First-principles data

HSE06 on r2SCAN geometries run on amorphous InGaZnO_x (In/Ga/Zn molar ratio 2/1/2), In atom (bonded to 5 O and 1 H; to 6 O without the defect; 1.88 Å from the defect) at an O vacancy holding two H (charge 0; as two H on metals; the missing O was bonded to 3 In and 1 Ga; nearest metals Ga at 1.9 Å, In at 2.3 Å, In at 2.6 Å, In at 2.6 Å and Ga at 3.3 Å) (remark: such values missed their lab check, which had only other elements; a learned potential made the glass) finished: ¹¹⁵In quadrupolar coupling constant C_Q = -230 MHz
LAK on r2SCAN geometries run on InGaZnO4 quenched into the amorphous state at 270 K ps⁻¹, In atom (bonded to 5 O at 2.03 to 2.24 Å), undefected host, quenched structure no. 8 (remark: such values missed their lab check, which had only other elements; a learned potential made the glass) finished: ¹¹⁵In quadrupolar coupling constant C_Q = -302 MHz
HSE06 on r2SCAN geometries run on amorphous In-Ga-Zn oxide (In:Ga:Zn = 2:1:1), In atom (bonded to 6 O; 3.92 Å from the defect) at an O vacancy holding one H (charge -1; as H on metal; the missing O was bonded to 3 In and 1 Zn; nearest metals In at 2.0 Å, In at 2.1 Å, Zn at 2.3 Å, In at 2.5 Å and Zn at 3.3 Å) (remark: such values missed their lab check, which had only other elements; a learned potential made the glass; it may ionize in a larger cell; metals trap two of the electrons, and in HSE06 such forms are almost never as stable as charge +1; includes a lasting rearrangement of the glass) finished: ¹¹⁵In quadrupolar coupling constant C_Q = -273 MHz
HSE06 on r2SCAN geometries run on amorphous InGaZnO_x (In/Ga/Zn molar ratio 5/1/3), In atom (bonded to 6 O at 2.10 to 2.29 Å), undefected host, quenched structure no. 3 (remark: such values missed their lab check, which had only other elements; a learned potential made the glass) finished: ¹¹⁵In quadrupolar coupling constant C_Q = 226 MHz
HSE06 on r2SCAN geometries run on amorphous InGaZnO_x (In/Ga/Zn molar ratio 3/1/1), In atom (bonded to 7 O; 2.93 Å from the defect) at interstitial H (charge -1; as a hydroxyl; nearest metals In at 2.5 Å, In at 2.6 Å, In at 2.7 Å, Zn at 2.8 Å and In at 2.8 Å) (remark: such values missed their lab check, which had only other elements; a learned potential made the glass; metals trap two of the electrons, and in HSE06 such forms are almost never as stable as charge +1; includes a lasting rearrangement of the glass) finished: ¹¹⁵In quadrupolar coupling constant C_Q = 148 MHz
HSE06 on r2SCAN geometries run on amorphous indium zinc oxide with an atomic In:Zn ratio of 1:3, In atom (with a share of the trapped electrons; neighbours O at 2.20, 2.21, 2.23, 2.26 and 2.39 Å; nearest metal Zn at 2.88 Å; 1.75 Å from the defect) at an O vacancy (charge 0; the missing O was bonded to 2 In and 2 Zn; nearest metals In at 1.7 Å, Zn at 2.3 Å, In at 2.5 Å, Zn at 2.6 Å and Zn at 3.1 Å) (remark: such values missed their lab check, which had only other elements; a learned potential made the glass; it may ionize in a larger cell; includes a lasting rearrangement of the glass) finished: ¹¹⁵In quadrupolar coupling constant C_Q = 199 MHz, η (EFG) = 0.72
r2SCAN with semicore states run on amorphous In-Ga-Zn oxide (In:Ga:Zn = 3:1:2), In atom (bonded to 5 O at 2.14 to 2.24 Å), defect-free, quenched sample 1 (remark: such values missed their lab check, which had only other elements; a learned potential made the glass) finished: ¹¹⁵In quadrupolar coupling constant C_Q = 253 MHz
LAK on r2SCAN geometries run on amorphous InGaZnO_x (In/Ga/Zn molar ratio 1/1/4), In atom (bonded to 5 O at 2.00 to 2.29 Å), undefected host, quenched structure no. 3 (remark: such values missed their lab check, which had only other elements; a learned potential made the glass) finished: ¹¹⁵In quadrupolar coupling constant C_Q = -201 MHz
r2SCAN run on amorphous In-Ga-Zn oxide (In:Ga:Zn = 4:1:1), In atom (bonded to 6 O; 2.73 Å from the defect) at interstitial H (charge +1; as a hydroxyl; nearest metals Zn at 2.4 Å, In at 2.5 Å, In at 2.6 Å, In at 2.7 Å and In at 2.7 Å) (remark: such values missed their lab check, which had only other elements; a learned potential made the glass) finished: ¹¹⁵In quadrupolar coupling constant C_Q = 126 MHz, η (EFG) = 0.76
LAK on r2SCAN geometries run on non-crystalline In2O3, In atom (bonded to 5 O; 3.24 Å from the defect) at an O vacancy holding one H (charge +1; as H on metal; the missing O was bonded to 4 In; nearest metals In at 2.2 Å, In at 2.2 Å, In at 2.4 Å, In at 2.6 Å and In at 3.6 Å) (remark: such values missed their lab check, which had only other elements; a learned potential made the glass; includes a lasting rearrangement of the glass) finished: ¹¹⁵In quadrupolar coupling constant C_Q = 201 MHz
r2SCAN run on amorphous InGaZnO_x (In/Ga/Zn molar ratio 2/2/1), In atom (bonded to 5 O; 3.66 Å from the defect) at interstitial H (charge +1; as a hydroxyl; nearest metals Zn at 2.3 Å, Zn at 2.5 Å, In at 2.7 Å, Ga at 2.9 Å and Ga at 3.0 Å) (remark: such values missed their lab check, which had only other elements; a learned potential made the glass; includes a lasting rearrangement of the glass) finished: ¹¹⁵In quadrupolar coupling constant C_Q = 332 MHz, η (EFG) = 0.52
HSE06 on r2SCAN geometries run on amorphous In-Ga-Zn oxide (In:Ga:Zn = 5:1:6), In atom (bonded to 5 O; 3.73 Å from the defect) at interstitial H (charge -1; as H on metal; nearest metals Zn at 1.7 Å, Zn at 1.7 Å, Ga at 2.8 Å, Zn at 3.0 Å and In at 3.1 Å) (remark: such values missed their lab check, which had only other elements; a learned potential made the glass; usually not the lowest form at this charge) finished: ¹¹⁵In quadrupolar coupling constant C_Q = -285 MHz